crystal & space group & case & functional & result & measured \\
\hline
Ba$_3$SrMo$_4$O$_{16}$ & P1, triclinic & neutral vacancy on the O sublattice (V$_\text{O}$) (site 7 of 16), 24-atom host supercell, chemical potentials taken from the elemental phases & r2SCAN+rVV10 & formation energy E$_f$ 5.34 eV & - \\
Ga$_4$AsSb$_3$ & Amm2, orthorhombic & neutral As-on-Sb antisite (As$_\text{Sb}$) (site 2 of 2), 32-atom host supercell, chemical potentials taken from the elemental phases & PET-OMat-S (machine-learned potential) & formation energy E$_f$ -0.29 eV & - \\
CoNi$_3$Si$_8$ & Pmmm, orthorhombic & - & DFT (PBE) & average DOS within approximately ±0.4 eV of the Fermi level 0.186 states/eV per atom & - \\
PtNiSi$_2$ & Pmc2$_1$, orthorhombic & (010) surface, 5.9 Å thick layer & SevenNet-l3i5 (machine-learned potential) & γ$_{surf}$ 1.80 J/m^2 & - \\
AlGaMgS$_4$ & R3m, rhombohedral & 2D form, 1L & PBE+D3(BJ) & mean nearest-neighbour distance 2.325 angstrom; thickness excluding van der Waals radii 9.243 angstrom; lattice parameter a 3.689 angstrom & - \\
SnSi$_4$Ge$_5$ & I$\bar{4}$m2, tetragonal & neutral vacancy on the Ge sublattice (V$_\text{Ge}$) (site 1 of 3), 30 atoms/cell & DFT (r2SCAN) & mean outward relaxation of the nearest neighbours around the defect -0.638 angstrom; maximum displacement of a host atom from its unrelaxed position 2.417 angstrom & - \\
W$_{2}$NbHfC$_{3}$ & R3m & neutral Nb vacancy (VNb), 28-atom cell, from the pure elements & DFT (PBE) & formation energy E$_f$ 4.74 eV & - \\
Co$_2$NiSi$_6$ & P$\bar{3}$m1, trigonal & (11$\bar{2}$0) surface, 3.8 Å thick layer & DFT (PBEsol) & mean nearest-neighbour distance 2.275 angstrom; film thickness t from the outermost nuclear positions 2.091 angstrom; min. internuclear distance 2.256 angstrom & - \\
In$_2$NSb & R3m, rhombohedral & - & PBEsol+D3(BJ) & average DOS within approximately ±0.2 eV of the Fermi level 0.362 states/eV per atom & - \\
BaZnAsF & P4/nmm, tetragonal & (100) surface, 4.2 Å thick layer & DFT (PBE) & conduction band minimum below the vacuum level 2.96 eV & - \\
In$_2$GaSb$_3$ & Imm2, orthorhombic & (010) surface, 13.5 Å thick layer & DFT (PBEsol) & γ$_{surf}$ 0.47 J/m^2 & - \\
zincblende GaAs & - & (110) surface, 4.1 Å thick layer & DFT (r2SCAN) & conduction band minimum below the vacuum level 3.68 eV & electron affinity 4.07 eV (single crystal, (110) face, photoelectric threshold minus gap) \\